First-principles data

At the SevenNet-0 (machine-learned potential) level, AlC2Ta (space group P4/mmm, #123) shows a lowest optical phonon frequency at Γ (imaginary shown as negative) of 171.1 cm-1.
According to LDA+SOC, Fr2NaGaF6 (space group Fm-3m) has a lowest optical phonon frequency at Γ (imaginary shown as negative) of 67.60 cm-1.
According to DFT-PBEsol, BaO4Sr (space group Cmmm, #65) has a lowest optical phonon frequency at Γ (imaginary shown as negative) of -128.8 cm-1, a mean clamped-ion dielectric constant of 3.531 and a long-wavelength index of refraction (isotropic average) of 1.879.
At the DFT-PBEsol level, K3MoNaO8W (space group P3m1, #156) (-0.5% [11-20] uniaxial strain) shows a lowest optical phonon frequency at Γ (imaginary shown as negative) of -37.07 cm-1.
At the DFT-HSE06 level, BaO3 (space group Aea2) shows a lowest optical phonon frequency at Γ (imaginary shown as negative) of 55.21 cm-1.
At the HISS level, HfSn2 (space group Cmcm, #63) shows a lowest optical phonon frequency at Γ (imaginary shown as negative) of 63.19 cm-1.
According to DFT-HSE06, CdI2-type PdTe2 (under uniaxial strain of -2.25% in the [0001] direction, other dimensions fixed) has a lowest optical phonon frequency at Γ (imaginary shown as negative) of 55.87 cm-1.
At the DFT-PBEsol level, MgNi2Ta (space group P4/mmm, #123) shows a lowest optical phonon frequency at Γ (imaginary shown as negative) of 145.5 cm-1, a phonon contribution to the basal-plane electrical resistivity at 300 K of 17.23 micro-ohm cm, a phonon resistivity ρph parallel to c at T = 300 K of 16.43 micro-ohm cm, a λe-ph of 0.311 and a conduction-electron mean free path at 300 K of 9.308 nm.
At the DFT-r2SCAN level, γ-TiCu (space group P4/nmm) (+2.4% biaxial strain in the (100) plane) shows a lowest optical phonon frequency at Γ (imaginary shown as negative) of 173.6 cm-1.
According to PET-OMat-S (machine-learned potential), AgPt2Zn (space group P4/mmm, #123) has a lowest optical phonon frequency at Γ (imaginary shown as negative) of 67.89 cm-1.
According to DFT-PBEsol, In4IrNi (space group P4/mmm, #123) (cell parameters taken from IrNiSn4) has a lowest optical phonon frequency at Γ (imaginary shown as negative) of 82.67 cm-1.
According to PET-OMat-S (machine-learned potential), As3In4N (space group R3m, #160) ((0001) in-plane biaxial strain of -2.4%, no out-of-plane cell relaxation) has a lowest optical phonon frequency at Γ (imaginary shown as negative) of 29.81 cm-1.